At the DFT (r2SCAN) level, an O atom (bonded to 3 Ga; 3.12 Å from the defect) at an O vacancy holding two H (charge +2; as one H on metal and a hydroxyl; the missing O was bonded to 2 Ga and 1 Zn; nearest metals Ga at 1.8 Å, Ga at 2.1 Å, Zn at 2.5 Å, Ga at 2.9 Å and Ga at 3.1 Å) in amorphous Ga-Zn oxide (Ga:Zn = 5:1) (remark: not checked against measurements; a learned potential made the glass; without the cell's charged background, about 0.2 eV higher per unit of positive charge; with the core hole its sign may differ) shows an initial-state O 1s binding-energy shift (relative to its element's mean in the defect-free film) of 1.04 eV and an initial-state O 1s binding-energy shift (relative to the same atom without the defect) of 0.27 eV.
According to HSE06 on r²SCAN+rVV10 geometries, zinc blende AlN co-doped with 12.5% Ga and 12.5% Y on the cation sites (stress-free, Al₃₆Ga₆Y₆N₄₈ SQS supercell, one configuration) (remark: this method missed its lab check) has a calculated band gap (counting any defect levels) of 4.15 eV.